formula, space group, case, functional, remark, E_surf [J/m^2]
V3Mn3C, Fd-3m, (110) surface, DFT-PBEsol, -, 3.32
Os₃Fe₉Mn₄Nb₄Ge₄ (022̄1) surface, No. 146, -, r2SCAN+rVV10, -, 2.51
Sn₂Na₂Se₃ (2 2 1̄) surface, No. 15, -, r2SCAN+rVV10, -, 0.35
α-As2Te3, C2/m, (201) surface, r2SCAN+rVV10, -, 0.22
VRu3Si2, P-3m1, (0001) surface, DFT (r2SCAN), -, 1.49
Cu₃GeO₄ (1 1 0) surface, No. 12, -, DFT (r2SCAN), -, 1.08
Ag₃InP₂O₈ (1 1 1) surface, No. 12, -, DFT (r2SCAN), -, 0.54
NbNiSi, Cmcm, (130) surface, DFT (r2SCAN), -, 2.40
Sn₂BaS₂ (101̄2) surface, No. 164, -, r2SCAN+rVV10, -, 0.53
TaMnAl, Cmcm, (011) surface, DFT (r2SCAN), -, 2.50
Be₃ZnO₄ (1 1 0) surface, No. 121, -, DFT (r2SCAN), -, 1.36
TaAg₂SbO₆ (1 0 3) surface, No. 44, -, DFT (r2SCAN), may be polar, 1.04
As₃F (0001) surface, No. 147, -, r2SCAN+rVV10, -, 0.13
AlGaLa (101̄2) surface, No. 187, -, DFT (r2SCAN), -, 1.25
MoMg₃N₄ (3 1 1̄) surface, No. 5, -, DFT (r2SCAN), may be polar, 1.18
Ti2Mn3CoGa2, Pn-3m, (111) surface, DFT (r2SCAN), -, 2.00
CuTi₄O₂ (1 3 1) surface, No. 63, -, DFT (r2SCAN), -, 1.86
Li3Be2As2Cl, I4/mmm, (105) surface, DFT (r2SCAN), -, 0.48
AlGaCo₃FeTiSc (011̄8) surface, No. 160, -, DFT (r2SCAN), -, 2.05
HfW4C5, P63/mmc, (0001) surface, DFT (r2SCAN), -, 4.11
V₄Ti₄N₇ (1 1 0) surface, No. 139, -, DFT (r2SCAN), -, 1.56
TlRb₂CsAt₄ (1 0 3) surface, No. 123, -, r2SCAN+rVV10, -, 0.23
AlMnO₂ (0001) surface, No. 166, -, DFT (r2SCAN), may be polar, 1.93
MnCoAl, P42/mnm, (110) surface, DFT (r2SCAN), -, 1.70